{"compound": "bare Cu(100) following sulfur adsorption, 11.8 × 10¹⁴ cm⁻² S added", "system": "1.01 nm² supercell", "method": "r2SCAN+rVV10", "remark": "a rebuilt layer, which a real surface needn't reach; from a provisional projection", "average ICOHP between added S and its bonded Cu neighbors (6 in all, at least one more than 0.6 Å above it) [eV]": -1.52, "mean sulfur–copper bond order from ICOBI for added sulfur that is 6-fold coordinated by copper and sits over 0.6 Å below at least one of those atoms": 0.20}